First-principles data

With HSE06 on r²SCAN geometries, we obtain for Si_Al substitutional defect at a 90° Shockley partial with As core in aluminum arsenide [F-43m] (Burgers vector 1/6⟨112⟩, line along ⟨110⟩, glide plane (111), core structure: glide set, with the double-period reconstruction, one defect per 16.1 Å of line) (remark: not checked against measurements; includes the potential of a charged line, which depends on the cell) a core-site defect level (+1/-3) above bulk Ev of 1.07 eV.
With r²SCAN, we obtain for O on Si's site at the Frank partial of interstitial type in Si [Fd-3m] (Burgers vector 1/3⟨111⟩, line along ⟨110⟩, fault plane (111), core structure: 5/7 ring, with every atom fourfold, one defect per 15.4 Å of line) (remark: not checked against measurements) a (0/-1) transition level above the bulk valence band maximum for the defect in bulk material of 0.55 eV.
With HSE06 on r²SCAN geometries, we obtain for Ga on P's site at the In core of the 90° Shockley partial in InP [F-43m] (Burgers vector 1/6⟨112⟩, line along ⟨110⟩, glide plane (111), core structure: glide set, with the double-period reconstruction, one defect per 16.7 Å of line) (remark: not checked against measurements; includes the potential of a charged line, which depends on the cell) a core-site defect level (+2/0) above bulk Ev of 0.87 eV.
With HSE06 on r²SCAN geometries, we obtain for selenium on the arsenic sublattice at the As-core 90° Shockley partial dislocation in gallium arsenide [F-43m] (Burgers vector 1/6⟨112⟩, line along ⟨110⟩, glide plane (111), core structure: glide set, with the double-period reconstruction, one defect per 16.0 Å of line) (remark: not checked against measurements; includes the potential of a charged line, which depends on the cell) a core-site defect level (+1/-1) above bulk Ev of 0.41 eV, a core-site defect level (-1/-2) above bulk Ev of 0.85 eV and a core-site defect level (-2/-3) above bulk Ev of 0.92 eV.